Simulation summary

| Compound | Symmetry | Case | Functional | Remark | Result |
|---|---|---|---|---|---|
| Hf$_2$Ta$_2$Fe$_2$C | #119 | - | DFT-PBE | - | largest spin moment on one atom 0.040 μB |
| InBN2 | P3m1 | - | HSE03 | - | theoretical smallest direct gap 1.597 eV |
| Co$_2$PtPd$_2$Si$_5$ | #99 | - | DFT-PBE | - | density of states within about 0.2 eV of the Fermi level 0.500 states/eV per atom |
| AgC$_{12}$ | #191 | - | vdW-DF-cx | doubtful: it relaxed to a cell whose proportions differ from the given one's by over 8%; without LO-TO splitting | highest zone-center phonon frequency 1585 cm-1 |
| NbMoN2 | P-3m1 | -1% biaxial strain in the (0001) plane | AM05 | - | density of states within about 0.2 eV of the Fermi level 0.374 states/eV per atom; mean Fermi velocity 6.295 10⁵ m/s; energy relative to the unstrained cell 4.492 meV/atom; mean in-plane stress, positive in tension -7.483 GPa |
| ReSeTe | - | two-dimensional structure | DFT-PBE | - | density of states within about 0.2 eV of the Fermi level 0.871 states/eV per atom |
| Sn$_2$Ge$_2$SSe$_3$ | #6 | -3% (001) biaxial strain, out-of-plane dimension fixed | r²SCAN+rVV10 | - | energy relative to the unstrained cell 14.79 meV/atom; mean in-plane stress, positive in tension -3.297 GPa |
| CoAu2AgSn4 | P2/m | +1% uniaxial strain along [010], other dimensions held | DFT-PBEsol | - | theoretical band gap 0.00 eV |
| MnCoNi$_2$ | #47 | biaxially strained by -1.6% in the (001) plane | SevenNet-0 (machine-learned potential) | not the ground state | volume 10.9 Å³/atom |
| PbSiCSn | #25 | - | PET-OMat-S (machine-learned potential) | - | volume 24.8 Å³/atom |
| Zr2OsCu | P4/mmm | -1.6% uniaxial strain along [110] | SevenNet-l3i5 (machine-learned potential) | doubtful: it relaxed to a cell whose proportions differ from the given one's by over 8% | volume 17.7 Å³/atom |
| CaBeO4 | P21/c | - | DFT-PBEsol | - | hole mass (harmonic mean over directions) 2.394 m_e; shear modulus (Hill average) 57.97 GPa; Young's modulus (Hill average) 152.2 GPa; highest zone-centre vibration of the computed cell 852.1 cm⁻¹; Poisson's ratio (Hill average) 0.312; longitudinal speed of sound in a polycrystal 7.938 km/s |